| crystal | symmetry | method | elastic constant C13 [GPa] | elastic constant C33 [GPa] | elastic constant C44 [GPa] | Poisson's ratio (Hill average) | longitudinal speed of sound in a polycrystal [km/s] | transverse speed of sound in a polycrystal [km/s] |
|---|---|---|---|---|---|---|---|---|
| CuYP | P6̄m2 | PBEsol | 59.41 | 178.5 | 83.63 | 0.221 | 6.230 | 3.729 |